We ran r2SCAN on C14 Laves phase ScTc2 (P6_3/mmc, hexagonal) and found that its permittivity at 633 nm (ε1) is -8.8 and its permittivity at 633 nm (ε2) is 33. When Fe2NbTa (Fm-3m, cubic) is calculated with r2SCAN, the interband ε2 (0.5 eV) is 29, the interband ε2 (0.75 eV) is 25, the interband ε2 (1 eV) is 33, the interband ε2 (1.25 eV) is 36, the interband ε2 (1.5 eV) is 29 and the interband ε2 (2 eV) is 22. We ran r2SCAN+U on SrFe(PO4)F2 (P21/c) and found that its Neel temperature is 17 K, its mean field temperature is 102 K, its Curie Weiss temperature is -122 K, its magnon bandwidth is 12 meV and its fastest magnon speed is 4.5 km/s. We ran r2SCAN on the 99Ru Mössbauer spectrum of Ru2P (Pnma) and found that its mean isomer shift against Ru metal is -0.49 mm/s. We ran r2SCAN on InPtSr (P-62m, hexagonal) and found that its unscreened plasma energy of free electrons is 3.66 eV, its least unscreened plasma energy over polarisations is 3.47 eV, its lowest plasmon is 11.55 eV, its plasmonic quality −ε1/ε2 at 633 nm is 0.49, its sunlight absorbed by an opaque piece is 41 % and its daylight through a 10 nm film is 36 %. We ran r2SCAN on AgGaMg6 (I4/mmm, tetragonal) and found that its colour CIELAB (L*) is 95, its colour CIELAB (a*) is 0.00, its colour CIELAB (b*) is 0.00 and its colour CIELAB (C*) is 0.00. We ran r2SCAN on RuScTi2 (Immm, orthorhombic) and found that its plasma frequency is 3.53 eV, its rms Fermi velocity is 3.56 ×10⁵ m/s, its resistivity times mean free path is 14.8 ×10⁻¹⁶ Ω m², its lowest plasma frequency is 3.16 eV, its highest plasma frequency is 3.93 eV and its resistivity times mean free path along best axis is 11.4 ×10⁻¹⁶ Ω m². When C7H11NO7 (P2_1, monoclinic) is calculated with r2SCAN+rVV10, the electrons per atom (filled shells, C 2p) is 2.4, the band centre from the valence band top (filled shells, C 2p) is -4.93 eV, the electrons per atom (filled shells, H 1s) is 0.6, the band centre from the valence band top (filled shells, H 1s) is -5.81 eV, the electrons per atom (filled shells, O 2p) is 4.7 and the band centre from the valence band top (filled shells, O 2p) is -3.01 eV.